First-principles data

[r2SCAN+rVV10] RbKUS4 (Cmcm): energy separation between the two highest valence bands = 0.10 eV
[DFT (r2SCAN)] cubic pyrochlore bismuth pyrotitanate: energy separation between the two highest valence bands = 0.00 eV
[DFT (r2SCAN)] AcTcO4F2 (P1): energy separation between the two highest valence bands = 0.07 eV
[DFT (r2SCAN)] ScTaPt2Sn2 (Pmn21): energy separation between the two highest valence bands = 0.16 eV
[r2SCAN+rVV10] Y2ZnSe4 spinel: energy separation between the two highest valence bands = 0.00 eV
[DFT (r2SCAN)] Li2CaTa2O7 (Cmcm): energy separation between the two highest valence bands = 0.00 eV
[DFT (r2SCAN)] K2Ga2O(BO3)2 (P321): energy separation between the two highest valence bands = 0.00 eV
[r2SCAN+rVV10] C23H29O4P (P1): energy separation between the two highest valence bands = 0.02 eV
[r2SCAN+rVV10] Fr2TlAs (Amm2): energy separation between the two highest valence bands = 0.46 eV
[r2SCAN+rVV10] C2H14F4O5SZr (P-1): energy separation between the two highest valence bands = 0.23 eV
[r2SCAN+rVV10] C9H12O5 (P-1): energy separation between the two highest valence bands = 0.00 eV
[r2SCAN+rVV10] Bi2SnS4 (C2/m): energy separation between the two highest valence bands = 1.02 eV
[r2SCAN+rVV10] Tl2SnIBrCl2 (I4mm): energy separation between the two highest valence bands = 2.38 eV
[DFT (r2SCAN)] Rb2SrP2O6 (C2/m): energy separation between the two highest valence bands = 0.57 eV
[r2SCAN+rVV10] C36H26Cl2N2O8 (P-1): energy separation between the two highest valence bands = 0.53 eV
[r2SCAN+rVV10] CsRb2CaBr5 (Immm): energy separation between the two highest valence bands = 0.00 eV
[DFT (r2SCAN)] AgPbCuO4 (Imma): energy separation between the two highest valence bands = 0.27 eV
[DFT (r2SCAN)] KY(CO3)2 (potassium yttrium carbonate) (C2/c): energy separation between the two highest valence bands = 0.39 eV
[r2SCAN+rVV10] Sr2O(OH)2 (P-3m1): energy separation between the two highest valence bands = 0.00 eV
[r2SCAN+rVV10] C8H10Br2Cl4N6O2Pd (P-1): energy separation between the two highest valence bands = 0.00 eV
[r2SCAN+rVV10] TeOF2 (P21): energy separation between the two highest valence bands = 0.19 eV
[r2SCAN+rVV10] C14H13Cl2NO4 (P-1): energy separation between the two highest valence bands = 0.07 eV
[r2SCAN+rVV10] C6H9N5O4 (P-1): energy separation between the two highest valence bands = 0.00 eV
[r2SCAN+rVV10] Cs3PaSn2S6 (C2/m): energy separation between the two highest valence bands = 0.65 eV
[DFT (r2SCAN)] monazite-type lead(II) chromate: energy separation between the two highest valence bands = 0.00 eV
[r2SCAN+rVV10] C13H13OP (Pc): energy separation between the two highest valence bands = 0.00 eV
[DFT (r2SCAN)] CsNa3PbO4 (P-1): energy separation between the two highest valence bands = 0.00 eV
[DFT (r2SCAN)] CaGe(PO4)2 (C2/m): energy separation between the two highest valence bands = 0.30 eV
[r2SCAN+rVV10] Fr2NaGaP2 (Ibam): energy separation between the two highest valence bands = 0.00 eV
[DFT (r2SCAN)] K2Ni3Se4 (Fmmm): energy separation between the two highest valence bands = 0.30 eV
[DFT (r2SCAN)] ordered Hg0.75Cd0.25F2 (Pm-3m): energy separation between the two highest valence bands = 0.00 eV
[r2SCAN+rVV10] C6H8N2 (P21/c): energy separation between the two highest valence bands = 0.24 eV